According to harmonic transition-state theory on rev-vdW-DF2, *AlH3Cl → *AlH2Cl + *H on the Al/Co-terminated CoAl(110) facet (remark: this method missed its lab check on barriers; the barrier may be too low, as DFT didn't follow the whole path) has a log10 of the forward rate constant in s⁻¹ (200 °C) of 13.0, a log10 of the forward rate constant in s⁻¹ (300 °C) of 13.1, a log10 of the forward rate constant in s⁻¹ (400 °C) of 13.1 and a log10 of the backward rate constant in s⁻¹ (300 °C, per site at unit coverages) of 4.7. According to r2SCAN molecular dynamics, the recoil ejection of F from the surface of initially bare Si(100), with buckled dimers (p(2×2)), then modified (added HF: 3.4 per nm²) (kick along the outward normal to the F atom, which has 1 F-Si bond to the surface and is outermost, 1.18 nm² cell at 0 K, one trajectory after a recoil of 6.819 eV) has a rise of the F (at 6.76 fs) of 0.53 Å, a rise of the F (at 14.87 fs) of 1.06 Å, a rise of the F (at 23.87 fs) of 1.53 Å, a rise of the F (at 35.87 fs) of 2.02 Å, a rise of the F (at 50.87 fs) of 2.52 Å and a rise of the F (at 67.37 fs) of 3.00 Å. According to optB88-vdW//rev-vdW-DF2, (CH3)3CN* dissociation into CH3C(CH3)N* + CH3* on the nitrogen-terminated (10-11) surface of ε-TaN (remark: the same calculation in rev-vdW-DF2 missed its lab check) has an activation barrier from the adsorbed reactant of 1.10 eV. According to ωB97M(2)//PBE0-D3(BJ), the gas-phase reaction AlBr2 → AlBr + Br (remark: not checked against measurements) has a bond dissociation enthalpy at 298 K of 220.9 kJ/mol. According to rev-vdW-DF2, SiH4 coadsorbed with acac on Ru(0001) (acac preadsorbed at 2.5 nm⁻²) (1.59 nm² cell, acac: acetylacetonate) (remark: this method missed its lab check on clean surfaces; an adsorbed state may be short-lived; only a state on top of the layer, and a chemisorbed one may have been missed; it may split as it lands) has an adsorption energy (negative if bound) of -0.25 eV. According to PBEsol on rescaled r2SCAN geometries (VASP), Ga substituting for Au at an intrinsic stacking fault (ISF) on (111) in Au (Fm-3m) (remark: not checked against measurements) has a segregation energy (on the site nearest the fault plane, negative if bound) of -0.065 eV. According to r2SCAN-D4//ωB97X-D3(BJ), the loss of OH from SeO2(OH)2 to give SeO2(OH) in the gas phase (remark: not checked against measurements) has a bond dissociation energy at 0 K of 2.56 eV. According to rev-vdW-DF2, the reaction CCCCC* → CCCC* + C* on Ni-terminated δ-Ni2Si(100) (axes b < a < c) (remark: not checked against measurements) has a reaction energy (each species adsorbed separately) of 0.61 eV. At the r2SCAN meta-GGA level, S at the coincidence interface of Cu(111) with O-terminated α-quartz SiO2(0001) (one solute atom per 0.66 nm², matched at 4:1 surface cells, rotated by 0°, SiO2 strained by 2.8% and 2.8%) (remark: not checked against measurements; an idealized interface, with no sites tried inside the SiO2) shows a segregation energy from a substitutional site in bulk Cu (negative if bound) (most stable site) of -1.21 eV. At the RPBE ΔSCF on r2SCAN+rVV10 geometries level, a C atom (in C8H10O2Ru; bonded to O and Ru, and to Rh of the surface; one of 2 alike) of the adsorbed product of the step Ru(dmbd)(CO)3 → Ru(dmbd)(CO)2* + CO* (dmbd = 2,3-dimethylbutadiene) on bare Rh(111) (coverage 1.01 per nm²) (remark: its lab check passed, but had no case like this; the product may have lower forms) shows a core-level C 1s binding energy (from the Fermi level, calibrated to one measured line) of 285.44 eV. At the ωB97M-V//PBE0-D3(BJ) level, the gas-phase reaction MoOF4 + SiH4 → Mo(O)HF3 + SiH3F (remark: not checked against measurements) shows an activation enthalpy at 298 K (one step, from separated reactants) of 93.7 kJ/mol, a Gibbs energy of activation at 298 K and 1 bar (one step, from separated reactants) of 134 kJ/mol, a Gibbs energy of activation at 500 K and 1 bar (one step, from separated reactants) of 162 kJ/mol and a Gibbs energy of activation at 700 K and 1 bar (one step, from separated reactants) of 190 kJ/mol. At the r2SCAN+rVV10 level, a free-standing (10-10) film of 6 cation layers cut from wurtzite (P63mc) AlN (bare) (remark: the same calculation in HSE06 missed its lab check; the k-mesh can miss a band edge) shows an ionisation energy (from the bulk band edge, mean of both faces) of 6.25 eV. At the DD-r2SCAN level, cobalt replacing zirconium in monoclinic ZrO2 (P2_1/c) (net spin moment: 5 μB for charge +2, 4 μB for charge +1) (remark: the same atoms are lower as another defect; the spin is unsure; the host also self-traps holes; such values missed their lab check) shows a vertical photoionization energy (hole release from charge +2) of 2.09 eV. At the HSE06 on r2SCAN geometries level, a Zn atom (bonded to 4 O; 3.76 Å from the defect) at an O vacancy holding one H (charge +1; as H on metal; the missing O was bonded to 1 In, 1 Ga and 2 Zn; nearest metals Ga at 1.9 Å, Zn at 2.0 Å, Zn at 2.4 Å, In at 2.8 Å and Zn at 3.6 Å) in amorphous phase of In-Ga-Zn-O with 1:3:6 cation stoichiometry (remark: such values missed their lab check; a learned potential made the glass) shows a quadrupole coupling C_Q of ⁶⁷Zn of 18.4 MHz. At the ωB97M-V//ωB97X-D3(BJ) level, the gas-phase dissociative ionization e⁻ + MoO2Cl(OtBu) → MoOCl(OtBu)⁺ + O + 2 e⁻ (remark: not checked against measurements) shows a thermochemical threshold energy at 0 K of 14.06 eV. According to scalar-relativistic MP2, an isolated Sc⁰–As⁰ atom pair (lowest electronic state found, relative to the separated-atom limit) (remark: not checked against measurements) has an interaction energy (2.2 Å apart) of -2.498 eV.